Relaxed structures from a DFT study of these cases:
- interstitial O in Al3Hf (I4/mmm)
- interstitial O next to a vacancy of Hf in Al3Hf (I4/mmm)
- off-center O on Al's site in Al3Hf (I4/mmm)

They can include metastable forms and reference structures, such as a clean host or a free molecule. Learned potentials proposed many of the starting structures, and made any amorphous part.

A periodic cell (Al191Hf64O), relaxed in r2SCAN:
256
Lattice="0 0 17.7043 0 15.692 8.8522 -15.692 0 8.8522" pbc="T T T"
Al -1.995 0.025 2.239
Al -0.001 1.982 2.219
Al -7.843 0.001 4.429
Al -3.924 0.002 4.437
Al -0.001 0.002 4.422
Hf -5.887 1.965 4.428
Hf -1.962 1.964 4.424
Al -3.924 3.926 4.435
Hf -1.962 5.886 4.427
Al -9.789 0.002 6.636
Al -5.884 0 6.638
Al -7.84 1.968 6.639
Al -3.923 1.961 6.64
Al 0 1.961 6.637
Al -5.882 3.927 6.639
Al -1.96 3.923 6.64
Al -3.921 5.886 6.64
Al 0 5.882 6.639
Al -1.959 7.847 6.637
Al -0.003 9.813 6.644
Al -1.961 1.958 8.85
Al -1.95 9.822 8.837
Hf -11.686 0.031 8.871
Hf -7.842 0 8.852
Al -9.78 1.985 8.861
Al -5.881 1.963 8.855
Hf -11.772 3.916 8.854
Hf -7.834 3.933 8.853
Hf -3.92 3.923 8.854
Hf -0.001 3.918 8.854
Al -9.809 5.882 8.851
Al -5.878 5.889 8.852
Al -1.959 5.883 8.851
Hf -3.916 7.848 8.851
Hf 0 7.845 8.851
Al -2.045 13.716 8.963
Al -13.716 0.001 11.046
Al -9.791 0.006 11.076
Al -5.889 -0.001 11.065
Al -11.762 1.968 11.068
Al -7.838 1.969 11.068
Al -3.923 1.96 11.067
Al 0 1.952 11.071
Al -13.726 3.926 11.067
Al -9.803 3.929 11.066
Al -5.881 3.927 11.066
Al -1.959 3.92 11.067
Al -11.769 5.886 11.064
Al -7.844 5.886 11.066
Al -3.917 5.886 11.064
Al 0.001 5.882 11.065
Al -9.807 7.843 11.061
Al -5.881 7.843 11.061
Al -1.955 7.849 11.062
Al -7.844 9.8 11.061
Al -3.923 9.804 11.062
Al -1.958 11.746 11.062
Al -5.89 11.76 11.064
Al -3.946 13.724 11.07
Al -11.763 0 13.29
Al -7.846 0.001 13.281
Al -3.934 0 13.256
Hf -13.731 1.958 13.273
Hf -9.804 1.965 13.281
Hf -5.892 1.968 13.276
Hf -1.969 1.964 13.28
Al -15.69 3.924 13.278
Al -11.771 3.923 13.28
Al -7.847 3.929 13.277
Al -3.925 3.925 13.278
Hf -13.73 5.887 13.279
Hf -9.81 5.887 13.278
Hf -5.88 5.885 13.277
Hf -1.958 5.882 13.279
Al -11.766 7.845 13.275
Al -7.841 7.841 13.274
Al -3.918 7.847 13.277
Al 0.001 7.847 13.278
Hf -9.796 9.798 13.27
Hf -5.882 9.804 13.276
Hf -1.958 9.81 13.273
Al -7.839 11.763 13.276
Al -3.922 11.767 13.284
Hf -9.794 13.724 13.272
Hf -5.883 13.729 13.276
Hf -1.957 13.729 13.263
Al -9.807 0 15.493
Al -5.884 0.002 15.484
Al -2.051 0.03 15.47
Al -11.771 1.961 15.493
Al -7.848 1.963 15.491
Al -3.943 1.981 15.489
Al -0.02 1.992 15.496
Al -13.732 3.922 15.493
Al -9.809 3.924 15.492
Al -5.894 3.932 15.49
Al -1.971 3.934 15.496
Al -11.77 5.882 15.493
Al -7.848 5.886 15.491
Al -3.927 5.893 15.49
Al 0 5.886 15.493
Al -13.732 7.849 15.492
Al -9.802 7.839 15.49
Al -5.885 7.847 15.491
Al -1.96 7.848 15.49
Al -11.749 9.784 15.481
Al -7.842 9.803 15.488
Al -3.92 9.806 15.49
Al 0.001 9.808 15.489
Al -13.648 11.69 15.459
Al -9.804 11.76 15.484
Al -5.881 11.766 15.49
Al -1.961 11.77 15.488
Al -11.731 13.728 15.481
Al -7.838 13.724 15.491
Al -3.922 13.73 15.49
Al -0.002 13.73 15.488
Al -1.962 15.689 15.489
Hf -7.845 0.002 17.704
Hf -3.927 0.016 17.706
Al -13.734 1.958 17.707
Al -9.81 1.959 17.708
Al -5.89 1.969 17.7
Al -2 2.002 17.691
Hf -11.771 3.918 17.708
Hf -7.85 3.924 17.706
Hf -3.944 3.947 17.708
Hf 0.001 3.92 17.71
Al -13.732 5.881 17.702
Al -9.812 5.883 17.708
Al -5.896 5.894 17.707
Al -1.962 5.886 17.706
Hf -11.772 7.844 17.705
Hf -7.852 7.849 17.704
Hf -3.924 7.845 17.703
Hf 0.001 7.847 17.703
Al -13.74 9.816 17.715
Al -9.81 9.806 17.701
Al -5.883 9.805 17.707
Al -1.96 9.807 17.71
Hf -15.683 11.818 17.656
Hf -11.772 11.771 17.695
Hf -7.842 11.762 17.701
Hf -3.922 11.767 17.703
Hf -0.001 11.768 17.706
Al -9.792 13.719 17.705
Al -5.882 13.728 17.706
Al -1.962 13.728 17.707
Hf -3.923 15.69 17.704
Hf -0.001 15.689 17.706
Al -13.66 13.781 17.772
Al -5.886 0.006 19.919
Al -11.777 1.956 19.922
Al -7.848 1.963 19.919
Al -3.937 1.981 19.92
Al -13.736 3.915 19.924
Al -9.813 3.919 19.922
Al -5.894 3.931 19.921
Al -1.972 3.932 19.916
Al -11.774 5.88 19.918
Al -7.853 5.887 19.919
Al -3.927 5.891 19.92
Al -0.001 5.883 19.918
Al -13.734 7.847 19.916
Al -9.813 7.846 19.916
Al -5.888 7.848 19.917
Al -1.961 7.845 19.915
Al -15.684 9.821 19.903
Al -11.772 9.81 19.912
Al -7.849 9.806 19.917
Al -3.922 9.807 19.917
Al -0.004 9.812 19.922
Al -13.725 11.781 19.909
Al -9.802 11.765 19.915
Al -5.886 11.765 19.916
Al -1.957 11.77 19.929
Al -15.685 13.738 19.904
Al -11.743 13.734 19.93
Al -7.842 13.726 19.918
Al -3.927 13.725 19.917
Al -0.003 13.714 19.923
Al -1.964 15.682 19.921
Hf -9.811 1.958 22.134
Al -15.688 3.916 22.128
Al -11.78 3.913 22.132
Al -7.85 3.925 22.132
Hf -13.732 5.884 22.131
Hf -9.815 5.883 22.129
Hf -5.886 5.888 22.131
Al -11.773 7.846 22.129
Al -7.851 7.844 22.128
Al -3.923 7.848 22.131
Al -0.001 7.844 22.124
Hf -13.731 9.81 22.126
Hf -9.81 9.806 22.128
Hf -5.889 9.805 22.128
Hf -1.957 9.804 22.129
Al -15.688 11.769 22.135
Al -11.768 11.77 22.141
Al -7.847 11.765 22.132
Al -3.924 11.764 22.122
Hf -13.73 13.734 22.119
Hf -9.803 13.729 22.133
Hf -5.889 13.727 22.129
Hf -1.971 13.726 22.144
Al -0.017 15.668 22.127
Hf -13.744 1.924 22.158
Al -0.002 11.782 22.301
Al -13.732 3.92 24.345
Al -9.805 3.926 24.343
Al -11.772 5.881 24.343
Al -7.847 5.886 24.341
Al -13.731 7.847 24.342
Al -9.81 7.845 24.341
Al -5.882 7.847 24.342
Al -11.772 9.808 24.342
Al -7.849 9.803 24.34
Al -3.92 9.809 24.337
Al -13.732 11.77 24.342
Al -9.808 11.768 24.342
Al -5.889 11.765 24.338
Al -1.98 11.784 24.344
Al -11.769 13.731 24.342
Al -7.847 13.73 24.343
Al -3.92 13.723 24.34
Al -13.732 15.69 24.343
Al -11.753 1.966 24.356
Al -13.725 1.935 26.514
Al -5.89 9.798 26.549
Hf -0.059 15.685 26.534
Al -13.731 5.882 26.555
Hf -11.77 7.843 26.553
Hf -7.849 7.842 26.553
Al -13.731 9.808 26.563
Al -9.808 9.806 26.553
Hf -11.769 11.769 26.554
Hf -7.844 11.767 26.553
Hf -3.945 11.752 26.555
Al -13.733 13.727 26.554
Al -9.806 13.73 26.554
Al -5.885 13.733 26.554
Hf -11.773 15.689 26.559
Al -13.731 7.845 28.765
Al -11.766 9.805 28.765
Al -13.736 11.77 28.776
Al -9.798 11.765 28.764
Al -11.762 13.723 28.764
Al -7.841 13.73 28.765
Al -13.733 15.676 28.774
Al -9.803 15.689 28.768
Al -11.76 11.758 30.945
Hf -13.731 9.799 30.973
Hf -13.727 13.718 30.985
Al -11.763 15.672 30.954
Al -13.711 15.635 33.23
O -14.808 14.373 34.132
